- BaBeSnO4 (Cm): DFT-PBEsol harmonic average of the effective mass of holes over crystal directions 2.658 mₑ
- magnesium cadmium zinc sulfide MgCdZn2S4 (Cm), +0.8% equibiaxial strain in (001): PET-OMat-S (machine-learned potential) E_strained − E_unstrained 0.759 meV per atom, average of the two in-plane principal stresses (tension taken as positive) 0.673 GPa
- strontium aluminum sulfide SrAl2S4 (I422): GW (G0W0 from r²SCAN) theoretical VBM–CBM gap 5.7 eV
- CdHgSe2 (I-42d): DFT-HSE06 theoretical minimum vertical band gap 0.657 eV
- ZrVCN (R3m): MS1 density of electronic states g(E) within roughly 0.2 eV on either side of the Fermi level 0.424 states/eV per atom, mean Fermi velocity ⟨vF⟩ 4.265 10⁵ m/s
- InTiSeS (R3m): BEEF-vdW atomic volume 23 Å³ per atom
- magnesium silver telluride MgAgTe2 (Amm2): DFT-r2SCAN formation energy -0.5 eV atom⁻¹
- calcium iridium zinc carbide Ca2IrZnC (P4/mmm): vdW-DF-cx (remark: without LO-TO splitting) highest optical phonon frequency at Γ 815 cm^-1